{"compound": "Sr5MgIn4", "space_group": "P4/mmm", "method": "r²SCAN+D4", "volume [Å³/atom]": 33.7}
{"compound": "Cs3Ag2Cl3Br2", "space_group": "I4/mmm", "system": "(100) surface plane, thickness t = 10.2 Å", "method": "HSE", "electron affinity [eV]": 2.32}
{"compound": "LaCo2BP", "space_group": "I4mm", "method": "DFT-LDA", "density of states within about 0.4 eV of the Fermi level [states/eV per atom]": 0.626}
{"compound": "Ta5Ni8", "space_group": "R-3m", "method": "r²SCAN", "formation energy [eV/atom]": -0.22}